[r²SCAN shifted to the HSE06 gap] La2AcO4Br in P4/mmm: refractive index at 589 nm (across c) = 2.06, refractive index at 589 nm (along c) = 1.96
[r²SCAN] monoclinic AgCuF3 in C2/c: density = 6.08 g/cm³
[r²SCAN] orthorhombic SrTe2F11 in Ibam: formation energy = -2.58 eV per atom
[r²SCAN+rVV10] Cs2S2 in Immm: elastic constant (C44) = 6.8 GPa, elastic constant (C55) = 0.5 GPa, elastic constant (C66) = 1.7 GPa
[r²SCAN+rVV10] monoclinic C2HAg2ClN2S2 in P21/c: quadrupole coupling size (Cl) = 5.20 MHz, highest NQR line (Cl) = 2.63 MHz
[r²SCAN+U] triclinic CuFe2V3O12 in P-1: shear modulus = 33.6 GPa, Young's modulus = 88.2 GPa, Poisson ratio = 0.31, density = 3.71 g/cm³, hydrostatic bulk modulus = 70.6 GPa, universal anisotropy index = 0.79
[r²SCAN] triclinic NbPd7Pt4 in P-1: formation energy = -0.24 eV per atom
[r²SCAN] Zr3IrCu2 in Cmmm: states at the Fermi level per eV per atom of its element (Zr 4d) = 1.18, states at the Fermi level per eV per atom of its element (Ir 5d) = 0.29, states at the Fermi level per eV per atom of its element (Cu 3d) = 0.23
[r²SCAN] tetragonal Pd4Ag3Zn in I4/mmm: interband ε2 (3 eV) = 8.9, interband ε2 (5 eV) = 4.4
[r²SCAN] orthorhombic Ca2NiCuSn4 in Amm2: unscreened plasma energy of free electrons = 4.42 eV, least unscreened plasma energy over polarisations = 3.44 eV, lowest plasmon = 13.07 eV, sunlight absorbed by an opaque piece = 46 %, daylight through a 10 nm film = 28 %, width of hyperbolic range = 0.00 eV
[r²SCAN+U shifted to the HSE06 gap] monoclinic Ca2CoO4 in P21/c: refractive index at long wavelengths = 2.07, electronic permittivity = 4.30, refractive index at 589 nm = 2.21, birefringence at long wavelengths = 0.112, birefringence at 589 nm = 0.147, Abbe number = 8.7
[r²SCAN] tetragonal YNiRhGe2 in I-4m2: net magnetic moment = 0.00 μB per atom
[r²SCAN] CaPtZn3 in Cmcm: plasma frequency = 4.94 eV, rms Fermi velocity = 7.02 ×10⁵ m/s, resistivity times mean free path = 15.5 ×10⁻¹⁶ Ω m², lowest plasma frequency = 4.34 eV, highest plasma frequency = 5.37 eV, resistivity times mean free path along best axis = 12.9 ×10⁻¹⁶ Ω m²
[r²SCAN+U] orthorhombic CsMnPO4 in Pna21: nearest neighbours (P–O) = 1.53 Å, nearest neighbours (Mn–O) = 2.01 Å, nearest neighbours (Cs–O) = 3.03 Å
[r²SCAN+U+rVV10] trigonal AgMnScBr6 in P-31c: mean Bader charge (Ag) = 0.58 e, mean Bader charge (Mn) = 1.36 e, mean Bader charge (Sc) = 1.92 e, mean Bader charge (Br) = -0.64 e
[r²SCAN] tetragonal Y2Pt2Bi in P4/mbm: permittivity at 633 nm (ε1) = -8.0, permittivity at 633 nm (ε2) = 24
[r²SCAN] Hf3Zn2Al4 in C2/m: states at the Fermi level = 0.26 per eV per atom
[HSE] hexagonal KAlPH in P63mc: calculated least direct gap = 3.68 eV, calculated band gap with spin-orbit coupling = 3.09 eV
[r²SCAN] orthorhombic K5(PO4)F2 in Amm2: electron density of states mass = 0.62 m_e, effective density of conduction states at 300 K = 1.2e+19 per cm³, distance to the next conduction band = 1.89 eV, hole mass = 7.5 m_e, hole density of states mass = 19 m_e, effective density of valence states at 300 K = 2e+21 per cm³
[r²SCAN] rhombohedral TlAg2GaF6 in R-3: mean Bader charge (Tl) = 0.90 e, mean Bader charge (Ag) = 0.78 e, mean Bader charge (Ga) = 2.19 e, mean Bader charge (F) = -0.78 e
[r²SCAN] DyMoO4Br in P-1: bulk over shear modulus = 1.88, longitudinal sound speed = 3.49 km/s, transverse sound speed = 1.95 km/s, mean sound speed = 2.17 km/s, Debye temperature = 248 K, minimum lattice thermal conductivity = 0.61 W/(m K)
[r²SCAN] rhombohedral Rb2LaAtO6 in R-3m: field gradient Vzz (La) = -1.25 ×10²¹ V/m², field gradient's asymmetry (La) = 0.00, quadrupole coupling size (La) = 6.24 MHz, highest NQR line (La) = 1.34 MHz
[r²SCAN+rVV10] trigonal KYCdBr6 in P-31c: electron density of states mass = 1.2 m_e, effective density of conduction states at 300 K = 3.4e+19 per cm³, distance to the next conduction band = 0.00 eV, hole mass = 5.7 m_e, hole density of states mass = 12 m_e, effective density of valence states at 300 K = 1.1e+21 per cm³
[r²SCAN+U] rhombohedral Nb3Mo(PO4)6 in R3: bulk modulus = 62 GPa
[r²SCAN+rVV10] tetragonal Ag6TaNbTe8 in P-4m2: nearest neighbours (Ta–Te) = 2.70 Å, nearest neighbours (Nb–Te) = 2.71 Å, nearest neighbours (Ag–Te) = 2.73 Å
[r²SCAN+U] monoclinic CoCrO4·H2O in C2/c: largest spin moment within a sphere = 2.55 μB, mean spin splitting in the top 1 eV of filled states = 0.098 eV, mean spin splitting in the bottom 1 eV of empty states = 0.078 eV, best other order less best altermagnet = 1.7 meV per magnetic atom
[r²SCAN] tetragonal Y4ScIn5 in P4/mmm: shear modulus = 24.5 GPa, Young's modulus = 65.2 GPa, Poisson ratio = 0.33, density = 6.32 g/cm³, hydrostatic bulk modulus = 63.3 GPa, universal anisotropy index = 5.6
[r²SCAN] orthorhombic Y5Sc in Cmmm: nearest neighbours (Y–Sc) = 3.52 Å, nearest neighbours (Y–Y) = 3.52 Å
[r²SCAN+U+rVV10] monoclinic AgCrBr4 in P2/m: hole density of states mass = 2.7 m_e, effective density of valence states at 300 K = 1.1e+20 per cm³, distance to the next valence band of its spin = 0.02 eV
[r²SCAN+rVV10 shifted to the HSE06 gap] monoclinic Al2Si2O5(OH)4 in Cc: refractive index at long wavelengths = 1.55, electronic permittivity = 2.41, refractive index at 589 nm = 1.56, birefringence at long wavelengths = 0.021, birefringence at 589 nm = 0.022, Abbe number = 90 [experiment: refractive index 1.56 (dickite, at 589 nm, single listed value), size of the birefringence 0.006 (nacrite)]
[r²SCAN shifted to the HSE06 gap] monoclinic Cu4PtO5 in P2/m: refractive index at long wavelengths = 2.76, electronic permittivity = 7.62, refractive index at 589 nm = 3.34, birefringence at long wavelengths = 0.335, birefringence at 589 nm = 0.793, onset of direct absorption at 1 per μm = 2.16 eV
[r²SCAN+rVV10 shifted to the HSE06 gap] CuAsO4 in C2/m: calculated onset above band gap = 0.44 eV, onset of direct absorption at 10 per μm = 2.72 eV, direct absorption at 589 nm = 0.00 per μm, efficiency of an ideal solar cell 0.5 μm thick by direct absorption = 8.7 %